DFT results

Formula  Space group  Case  Functional  Remark  Enthalpy of formation [eV/atom]
ordered Ge0.2Si0.8C  R3m  -  rev-vdW-DF2  doubtful: it includes the strain energy of another functional's geometry  -0.13
Mn1 S2 Sn1  C2/m  -  TPSS  doubtful: it includes the strain energy of another functional's geometry  -0.49
Al3 Ir1 Rh2  Cmmm  -  DFT (r2SCAN)  doubtful: it includes the strain energy of another functional's geometry  -1.14
In3Al2GaN3As3  Cm  -  PET-MAD-S 1.6 (machine-learned potential)  -  -0.35
Co4HfTaGe4  Cmmm  -  DFT (PBEsol)  -  -0.32
ordered Cd0.75Zn0.25S  Cmmm  -  DFT (PBEsol)  -  -0.53
ordered MoS1.5Se0.5  Pmm2  -  DFT (LDA)  doubtful: it includes the strain energy of another functional's geometry  -0.99
K4AgAlSn2  C2/m  -  DFT (PBEsol)  -  -0.15
As2 Ga3 P1  Imm2  -  MACE-MPA-0 (machine-learned potential)  -  -0.38
WZrS4  -  sheet  PET-MAD-S 1.6 (machine-learned potential)  -  -1.14
In1 Se4 Ta4 Te4  F-43m  -  MACE-MPA-0 (machine-learned potential)  -  -0.57
Ba2 P1 Pd4 Si3  P4mm  -  DFT (PBE)  -  -0.66